Simulation summary

diiron trioxide (R-3c, rhombohedral), +2% uniaxial strain along [11-20] | PBE | D(E) averaged from about 0.2 eV below to about 0.2 eV above EF 0.713 states/eV per atom | near-EF spin polarization -97.47 % | largest atomic spin magnetic moment 0.945 μB | total energy per atom referenced to zero strain 0.285 meV/atom | stress along the uniaxial loading direction (positive for tension) 2.910 GPa [experiment: unstrained Fe2O3 (α, corundum, R-3c): ordered moment = 5 μB (for Fe)]
B2 AuZn | PBE | D(E) averaged from about 0.2 eV below to about 0.2 eV above EF 0.221 states/eV per atom
Ru2AsS (Pmm2, orthorhombic) | PBEsol | D(E) averaged from about 0.2 eV below to about 0.2 eV above EF 0.507 states/eV per atom | average Fermi velocity 3.660 10⁵ m/s
PtNiSi2 (P4mm, tetragonal), +2% uniaxial strain along [100] | r2SCAN | D(E) averaged from about 0.2 eV below to about 0.2 eV above EF 0.247 states/eV per atom | average Fermi velocity 5.814 10⁵ m/s | total energy per atom referenced to zero strain 1.568 meV/atom | stress along the uniaxial loading direction (positive for tension) 1.729 GPa
WRu2 (Fd-3m, cubic), on the lattice of TaRu2 | PBE | D(E) averaged from about 0.2 eV below to about 0.2 eV above EF 1.396 states/eV per atom
A15 Cr3Pt (Pm-3n, cubic), started as Pm-3n | revTPSS | D(E) averaged from about 0.2 eV below to about 0.2 eV above EF 1.460 states/eV per atom | total energy with respect to the P63/mmc structure -9.23 meV/atom
ordered Sn0.625Si0.375 (P3m1, trigonal), at 2 GPa | PBEsol | D(E) averaged from about 0.2 eV below to about 0.2 eV above EF 0.483 states/eV per atom
AgCuPdSn (Pmm2, orthorhombic) | PBE | D(E) averaged from about 0.2 eV below to about 0.2 eV above EF 0.323 states/eV per atom
Li7Mg (P-6m2, hexagonal), +0.8% biaxial strain in the (0001) plane | r2SCAN | D(E) averaged from about 0.2 eV below to about 0.2 eV above EF 0.462 states/eV per atom
Au3Ag3Sn2 (Pmm2, orthorhombic), +0.8% uniaxial strain along [010] | PBEsol (remark: doubtful) | D(E) averaged from about 0.2 eV below to about 0.2 eV above EF 0.307 states/eV per atom
Co3NiTe4 (P2/m) | LDA | D(E) averaged from about 0.2 eV below to about 0.2 eV above EF 0.918 states/eV per atom
vanadium(IV) sulfide (P-3m1, trigonal) | optB88-vdW | D(E) averaged from about 0.2 eV below to about 0.2 eV above EF 0.780 states/eV per atom | average Fermi velocity 2.913 10⁵ m/s | modulus of rigidity (Hill average) 35.80 GPa | Young's modulus E in the Hill approximation 86.84 GPa | second-order elastic constant C11 174.6 GPa | second-order elastic constant C12 31.32 GPa